At the harmonic transition-state theory on r²SCAN+rVV10//rev-vdW-DF2 level, Mo(NH₂)I₃* decomposition to Mo(NH)I₃* + H* over Mo/N-terminated β-Mo₂N(001) (remark: the same calculation in rev-vdW-DF2 missed its lab check on barriers; the program warned about an electronic state; may include the slab's own magnetism) shows a base-10 logarithm of the per-site reverse rate constant in s⁻¹ at 300 °C and unit coverages of 3.1.
At the harmonic transition-state theory on rev-vdW-DF2 level, the reaction SiH2N(C(CH3)(NCH3))(CH3)* → SiHN(C(CH3)(NCH3))(CH3)* + H* on Ru(0001) (remark: this method missed its lab check on barriers) shows a base-10 logarithm of the per-site reverse rate constant in s⁻¹ at 300 °C and unit coverages of 11.5.